DFT results

Crystal; Symmetry; Case; Theory; Remark; Result
tetragonal ordered Hg₀.₅Zn₀.₅Se; P4̄m2; holes; r²SCAN + SOC; The undoped crystal's own electrons and holes change the coefficient by 10 μV/K or more up to 10¹⁸ per cm³ at 600 K and up to 10¹⁹ at 900 K, and the second set's often at heavier doping and lower temperature too. Those values, of which some even have their sign reversed, hang on the gap, and on giving electrons and holes the same relaxation time. r2SCAN usually makes a gap too narrow. HSE06 gives these bands a gap of 0.79 eV; "(PF/τ)_max (300 K, abs(S) ≥ 100 μV/K) 6.5 ×10¹⁰ W/(m K² s); (PF/τ)_max (600 K, abs(S) ≥ 100 μV/K) 22 ×10¹⁰ W/(m K² s)"
tetragonal TiZnCu₂S₄; I4̄2m; electrons; HSE06 + SOC; -; "maximum S²σ/τ at 300 K 7.7 ×10¹⁰ W/(m K² s); maximum S²σ/τ at 600 K 21 ×10¹⁰ W/(m K² s); maximum S²σ/τ at 900 K 33 ×10¹⁰ W/(m K² s)"
tetragonal TaCu₂AgS₄; P4̄2m; electrons; HSE06 + SOC; -; (PF/τ)_max (300 K, abs(S) ≥ 100 μV/K) 11 ×10¹⁰ W/(m K² s)
orthorhombic indium oxide hydroxide; Pmn2₁; holes; HSE06 + SOC; -; "maximum S²σ/τ at 300 K 20 ×10¹⁰ W/(m K² s); maximum S²σ/τ at 600 K 50 ×10¹⁰ W/(m K² s); maximum S²σ/τ at 900 K 60 ×10¹⁰ W/(m K² s)"
Ba3Si2P4; C2/c; electrons; r²SCAN + SOC; The undoped crystal's own electrons and holes change the coefficient by 10 μV/K or more up to 10¹⁸ per cm³ at 900 K, and the second set's often at heavier doping and lower temperature too. Those values hang on the gap, and on giving electrons and holes the same relaxation time. r2SCAN usually makes a gap too narrow. HSE06 gives these bands a gap of 1.24 eV; (PF/τ)_max (300 K, abs(S) ≥ 100 μV/K) 4.4 ×10¹⁰ W/(m K² s)
anti-CdCl2-type dicesium oxide; R3̄m; electrons; r²SCAN + SOC; -; "maximum S²σ/τ at 300 K 2.5 ×10¹⁰ W/(m K² s); maximum S²σ/τ at 600 K 6.8 ×10¹⁰ W/(m K² s); maximum S²σ/τ at 900 K 12 ×10¹⁰ W/(m K² s)"
MgSiAsP; I212121; holes; HSE06 + SOC; -; (PF/τ)_max (300 K, abs(S) ≥ 100 μV/K) 16 ×10¹⁰ W/(m K² s)
orthorhombic CsCp; Pnma; electrons; HSE06 + SOC; -; "maximum S²σ/τ at 300 K 11 ×10¹⁰ W/(m K² s); maximum S²σ/τ at 600 K 30 ×10¹⁰ W/(m K² s); maximum S²σ/τ at 900 K 44 ×10¹⁰ W/(m K² s)"